Calculated properties

LAK on r2SCAN geometries gives β-Ga2O3:Se (C2/m) with [Se] = 1.6×10²¹ cm⁻³ (4.17% of the Ga sites) (neutral impurity under periodic boundary conditions, site surrounded by 4 O, site-symmetry group m (Cs), cell held at the undoped r2SCAN lattice, without spin-orbit coupling) (remark: not checked against measurements; another form is close in energy, and other methods may prefer it) a theoretical average energy of the lowest minority-spin dopant band in the gap above the VB edge of 1.06 eV, a theoretical onset of the lowest minority-spin impurity band in the gap relative to E_VBM of 0.75 eV, a theoretical upper edge of the lowest minority-spin in-gap impurity band above the VBM of 1.15 eV, a filling of the lowest minority-spin impurity-derived band between the VBM and CBM of 100 %, a localization on Se of the lowest minority-spin impurity band in the gap of 17 % and a contribution of the neighbors of Se to the lowest minority-spin impurity band in the gap of 66 %.